r2SCAN predicts that a two-dimensional NbOBr2 monolayer with the NbOI2-type lattice (at +2% strain along the metal-oxygen chain axis with the other axis held, in a form with the cell's two metals shifted opposite ways, on the polar form's lattice) (remark: not checked against measurements) has a total energy minus that of the polar form of 17.33 meV per 8-atom cell.

r2SCAN gives a complex of a P-on-Si substitution and a P-on-Si substitution (PSi–PSi) in zircon-type ZrSiO4 (most stable geometry for each charge state) (remark: the pair may not be bound; not checked against measurements) a lowest principal elastic dipole moment at charge +2 and E_F = E_v (positive sign: defect expands the lattice) of -10.2 eV, a P_2 (principal elastic dipole components ordered P_1 ≤ P_2 ≤ P_3, positive = expansive), q = +2, E_F = E_VBM of -2.2 eV and a largest principal value of the elastic dipole tensor in charge state +2 with the Fermi level at the VBM (positive for lattice expansion) of -2.0 eV.

B3LYP-D4/C-PCM gives the first transition state in the aqueous oxidation of the Ge-Si bond of Ge(OH)-Si at a corner of a ten-atom cage cut from silicon and capped with H, as on a (111) face, with Si elsewhere (a cluster model of SiGe) by H2O2 (3 further explicit waters, etchant at 1 mol/L, multistep oxidation; at this point: Si-O forms and 3 H transfers) a Ge–Si(leaving group) distance of 2.406 angstrom and an imaginary frequency magnitude of 594 1/cm.

rev-vdW-DF2 predicts that solid Ti(C18H15As)2Cl4 (C18H15As has SMILES c1ccc([As](c2ccccc2)c2ccccc2)cc1) (molecular crystal, space group P-1, 1 formula unit per primitive cell, disorder removed by choosing one ordered configuration) (remark: this method missed its lab check on differences between like compounds; probably too high, as the crystal has no thermal expansion or disorder; a very soft mode may overstate the entropy and pressure) has an entropy of sublimation at 298 K and 1 bar of 352 J/(mol K).